First-principles data

| Compound | Symmetry | Method | Remark | Highest Γ-point phonon frequency [cm⁻¹] | experimental value |
|---|---|---|---|---|---|
| scheelite-type lead(II) tungstate | I4_1/a, tetragonal | r²SCAN | without LO-TO splitting | 918 | highest zone-centre phonon = 905 cm⁻¹ (scheelite, single crystal, Raman, Ag mode) |